DFT results

We ran ωB97M-V//ωB97X-D3(BJ) on the gas-phase dissociation AsH2(SMe)⁺ → AsH(SMe)⁺ + H (remark: not checked against measurements) and found that its D(0 K) is 1.80 eV.

When the gas-phase fragmentation of ReO2⁺ to O⁺ and neutral ReO is calculated with ωB97M-V//ωB97X-D3(BJ) (remark: not checked against measurements; a ground state's spin is unsure; lacks the spin-orbit correction), the D(0 K) is 11.03 eV.

We ran ωB97M-V//ωB97X-D3(BJ) on the gas-phase dissociation SnH3(tBu)⁺ → SnH3⁺ + tBu (remark: not checked against measurements) and found that its D(0 K) is 1.85 eV.

When bond cleavage in isolated SiF2(OSiH3)⁻ giving SiF2 + SiH3O⁻ is calculated with ωB97M-V//ωB97X-D3(BJ) (remark: not checked against measurements), the D(0 K) is 2.62 eV.

When the dissociation of SiHF⁻ into SiH⁻ and F in the gas phase is calculated with ωB97M-V//ωB97X-D3(BJ) (remark: not checked against measurements), the D(0 K) is 5.71 eV.

We ran ωB97M-V//ωB97X-D3(BJ) on the gas-phase dissociation tBu-dad⁻ → (CH3)2CNCHCHNC(CH3)3 + CH3⁻ (parent molecule: 1,4-di-tert-butyl-1,4-diazabutadiene) (remark: not checked against measurements) and found that its D(0 K) is 2.98 eV.

We ran ωB97M-V//ωB97X-D3(BJ) on the gas-phase dissociation BMeBr2⁻ → BMeBr + Br⁻ (remark: not checked against measurements) and found that its D(0 K) is 1.44 eV.

When the gas-phase dissociation Si(O)MeCl⁻ → SiMeCl + O⁻ is calculated with ωB97M-V//ωB97X-D3(BJ) (remark: not checked against measurements), the D(0 K) is 5.55 eV.

We ran ωB97M-V//ωB97X-D3(BJ) on the gas-phase fragmentation of GaH2I⁺ to I⁺ and neutral GaH2 (remark: not checked against measurements) and found that its D(0 K) is 4.31 eV.

We ran ωB97M-V//ωB97X-D3(BJ) on gas-phase fragmentation of the ZrCl2Br2⁻ anion to Br⁻ and neutral ZrCl2Br (remark: not checked against measurements) and found that its D(0 K) is 2.67 eV.

We ran ωB97M-V//ωB97X-D3(BJ) on gas-phase SiH3O elimination from AlH2(OSiH3)⁻ yielding AlH2⁻ (remark: not checked against measurements) and found that its D(0 K) is 4.97 eV.

We ran ωB97M-V//ωB97X-D3(BJ) on the gas-phase dissociation Ge(NH2)⁻ → Ge⁻ + NH2 (remark: not checked against measurements) and found that its D(0 K) is 2.63 eV.

We ran ωB97M-V//ωB97X-D3(BJ) on the gas-phase dissociation MoO(OMe)2⁺ → MoO(OMe)⁺ + OCH3 (remark: not checked against measurements) and found that its D(0 K) is 4.18 eV.

We ran ωB97M-V//ωB97X-D3(BJ) on gas-phase fragmentation of the SnF2Cl⁻ anion to F⁻ and neutral SnFCl (remark: not checked against measurements) and found that its D(0 K) is 3.53 eV.

When gas-phase H⁻ elimination from CF3CH2OH⁻ (a complex of weakly interacting fragments) to form OCH2CF3 (parent molecule: 2,2,2-trifluoroethanol) is calculated with ωB97M-V//ωB97X-D3(BJ) (remark: not checked against measurements; the ion is at best metastable), the D(0 K) is 3.38 eV.

We ran ωB97M-V//ωB97X-D3(BJ) on the gas-phase dissociation SiCl2(OSiMe3)⁻ → SiCl2 + OSiMe3⁻ (remark: not checked against measurements) and found that its D(0 K) is 3.49 eV.